DFT results

Task: estimate the r2SCAN result for a Sr-on-Zr substitution next to an O vacancy in monoclinic ZrO2 (charge -2, on the O site with 3 Zr at 2.05 to 2.16 Å) (remark: such values missed their lab check, which had only other elements).
Answer: initial-state Zr 3d binding-energy shift from the perfect crystal (one atom 2.7 Å from the defect's centre) -1.01 eV, initial-state Zr 3d binding-energy shift from the perfect crystal (one atom 2.8 Å from the defect's centre) -0.76 eV and initial-state Zr 3d binding-energy shift from the perfect crystal (one atom 3.8 Å from the defect's centre) -0.38 eV